First-principles data

rock-salt CdTe [Fm-3m], -4.5% biaxial strain in the (001) plane, other dimensions held / GGA-PBEsol / N(E) within ~0.2 eV of EF: 0.374 states/eV per atom / ⟨vF⟩: 6.727 10⁵ m/s / E(ε) − E(0): 56.91 meV per atom / ⟨σ∥⟩ (tension positive): -8.524 GPa
W4MoCAs4 [P3m1] / LAK / N(E) within ~0.2 eV of EF: 0.361 states/eV per atom
LiBe2PbGe [P4/nmm] / GGA-PBEsol (remark: doubtful) / N(E) within ~0.2 eV of EF: 0.188 states/eV per atom
ReSSe [R3m] / PBE+D3(BJ) / N(E) within ~0.2 eV of EF: 0.680 states/eV per atom / ⟨vF⟩: 3.570 10⁵ m/s
Nb2MnB2 [P4/mbm], no spin / GGA-PBEsol / N(E) within ~0.2 eV of EF: 0.640 states/eV per atom / energy referenced to the solution from a ferromagnetic initial guess: 11.57 meV per Mn atom
WNbMo2 [P2/m] / revPBE / N(E) within ~0.2 eV of EF: 0.464 states/eV per atom / ⟨vF⟩: 7.116 10⁵ m/s
α-Sn [Fd-3m], +1.5% biaxial strain in the (001) plane / WC / N(E) within ~0.2 eV of EF: 0.091 states/eV per atom
WReS4 [P-6m2] / rev-vdW-DF2 / N(E) within ~0.2 eV of EF: 0.540 states/eV per atom / electron spin polarization in an energy window around EF: 14.72 % / highest spin moment of any atom: 0.407 Bohr magnetons
ThCr2Si2-type BaCo2As2 [I4/mmm] / MS2 / N(E) within ~0.2 eV of EF: 0.574 states/eV per atom / electron spin polarization in an energy window around EF: 24.45 % / highest spin moment of any atom: 0.549 Bohr magnetons
PbSi3 [P-4m2], on the lattice of SnSi3 / GGA-PBE / N(E) within ~0.2 eV of EF: 0.057 states/eV per atom
Ti3AlO6 [R3] / GGA-PBEsol / N(E) within ~0.2 eV of EF: 0.588 states/eV per atom
L12 YAl3 / LDA (VWN) / N(E) within ~0.2 eV of EF: 0.323 states/eV per atom / ⟨vF⟩: 7.585 10⁵ m/s